{"formula": "monoclinic BiAlO3", "sg": "Cm", "xc": "r2SCAN+rVV10", "mass per unit volume [g/cm³]": 8.08, "energy above the lowest-energy combination of other phases [meV/atom]": 36, "cohesion energy [eV/atom]": 5.29, "experimental value": "BiAlO3 (perovskite, R3c): density 8.201 g/cm³ (from unit-cell volume)"}
{"formula": "tetragonal SrOsB", "sg": "P4/nmm", "xc": "DFT (r2SCAN)", "formation energy per atom [eV/atom]": -0.25}
{"formula": "orthorhombic indium(I) chloride (InCl)", "sg": "Pnma", "xc": "DFT (PBE)", "total magnetic moment per atom [μB/atom]": 0.00}
{"formula": "tetragonal nickel monophosphide (NiP)", "sg": "I4/mmm", "case": "treated as non-magnetic", "xc": "r2SCAN+rVV10", "formation energy per atom [eV/atom]": -0.37}